Computed values

* tetragonal NiSi3P4 (space group I-42m, no. 121): DFT-HSE06 calculated least direct gap 1.00 eV
* monoclinic YPtF7 (space group P2_1, no. 4): r2SCAN0 calculated least direct gap 5.91 eV, density 5.50 g/cm³, energy above competing phases 10 meV/atom
* monoclinic Sr4Nb2O9 (space group P2_1/c, no. 14): DFT-HSE06 calculated least direct gap 4.92 eV, calculated band gap with spin-orbit coupling 4.85 eV, density 5.23 g/cm³, energy above competing phases 17 meV/atom
* orthorhombic Ga4Te3 (space group Pnnm, no. 58): DFT-HSE06 calculated least direct gap 0.60 eV
* Hg3MoO6 (space group P-1): DFT-HSE06 calculated least direct gap 2.80 eV
* orthorhombic BaY2O4 (barium yttrium oxide) (space group Pnma, no. 62): DFT-HSE06 calculated least direct gap 4.84 eV
* monoclinic ZrSnO4 (space group P2/c, no. 13): r2SCANh calculated least direct gap 5.30 eV, calculated band gap with spin-orbit coupling 5.12 eV, density 6.26 g/cm³, energy above competing phases 40 meV/atom
* Ag2BeSnTe4 (space group I-4): DFT-HSE06 calculated least direct gap 1.19 eV, calculated band gap with spin-orbit coupling 0.88 eV
* Mg2Ga2Se2S3 (space group P-3m1): DFT-HSE06 calculated least direct gap 2.47 eV
* rhombohedral Mg2Sc3CrS8 (space group R-3m, no. 166): DFT-HSE06 calculated least direct gap 2.79 eV
* orthorhombic BaSr3O4 (space group Cmmm, no. 65): DFT-HSE06 calculated least direct gap 4.16 eV, calculated band gap with spin-orbit coupling 4.11 eV
* orthorhombic CdZn4Se4S (space group Imm2, no. 44): DFT-HSE06 calculated least direct gap 2.24 eV, calculated band gap with spin-orbit coupling 2.12 eV, density 5.08 g/cm³, energy above competing phases 13 meV/atom